Q: What does r2SCAN give for Li7CuF8 (Fm-3m)?
A: The volume is 8.6 Å³ per atom.

Q: What does r2SCAN+U give for Ti9W2O24 (P21)?
A: The volume is 10.8 Å³ per atom.